Calculated properties

| crystal | space group | functional | remark | formation energy per atom [eV per atom] | expt. |
|---|---|---|---|---|---|
| SbSeSn | Pmn2₁ | GGA-PBEsol | - | -0.07 | - |
| Co₃MoRu₃Ti | P4mm | HSE | doubtful: it includes the strain energy of another functional's geometry | 0.16 | - |
| HfNTa | Cmmm | GGA-PBEsol | - | -1.13 | - |
| Cr3Si-type GeV₃ | - | PET-OMat-S (machine-learned potential) | - | -0.33 | formation enthalpy -141.2 kJ/mol (cubic, 298 K) |
| Hf₃SSe₅ | P31m | rVV10 | - | -1.35 | - |
| AlSr₂Zn₃ | P6̄m2 | LDA | - | -0.21 | - |
| C₂Hf₂Ti | R3̄m | PET-OMAD-S (machine-learned potential) | - | -0.79 | - |
| B₄TiY | Immm | r²SCAN | - | -0.74 | - |
| YScCu2O2Te2 | P4mm | r2SCAN+D3(BJ)-ATM | - | -1.95 | - |
| TiZr2Ru | I4/mmm | GAM | - | -0.25 | - |
| Ag₃Au₃Pt₂ | Fmmm | HSE | - | -0.04 | - |
| RbSnP | P3m1 | RPA@r2SCAN | - | -0.42 | - |
| Ag₂LaSn₂ | I4/mmm | HSE | doubtful: it includes the strain energy of another functional's geometry | -0.51 | - |
| S₂Se₃Sn₃Ti | P3m1 | rVV10 | - | -0.43 | - |
| Cu₈Ge | I4/mmm | r2SCAN+D3(BJ) | - | 0.00 | - |
| B₄CaMo | P6/mmm | r2SCAN+rVV10 | - | -0.41 | - |
| Ga₂MgS₄ | P4̄2m | PBEsol+D3(BJ)-ATM | - | -1.00 | - |
| AlCaPd₂ | Pmmn | r²SCAN | - | -0.80 | - |
| Ti3Ru | Immm | r²SCAN | - | -0.44 | - |
| Ga3AsN2 | Cmc21 | HSE | - | -0.34 | - |
| Ga₂N₆ScY₃ | P3m1 | GGA-PBEsol | - | -1.16 | - |
| ordered TaW₀.₅Mo₁.₅ | P4/mmm | LAK | - | -0.16 | - |
| Ca₄ScTe₆Y | C2/m | r²SCAN | - | -1.72 | - |
| F₆HfLi₂ | P3̄1m | PET-MAD-S 1.6+D3(BJ) (machine-learned potential) | - | -3.75 | - |